* amorphous SiO2 with a surface OH concentration of 4.1 × 10¹⁴ cm⁻², etch step (*O)2Si(OH)2 + H2O(g) + H2O(g) → (*O)Si(OH)3 + *OH + H2O(g) (H2O breaking the Si-O back bond, with a second H2O as the proton's relay; once the site has reacted with 1 H2O), surface Si with pre-reaction bonds to O of 1.62, 1.63, 1.63 and 1.64 Å, of which the 1.63 Å one breaks, lateral cell area 1.45 nm²: HSE06-D3(BJ)//r²SCAN+rVV10 with a ωB97M-V cluster correction (remark: not checked against measurements; one patch of a glass that a learned potential made; one site of one small amorphous model; the surface is metastable, as it has a lower form) E_coads (both molecules before reaction, negative when bound) -1.30 eV, net energy change from isolated reactants to isolated products -0.38 eV, E(adsorbed products) − E(separated reactants) -0.90 eV, desorption energy of the gas-phase product 0.51 eV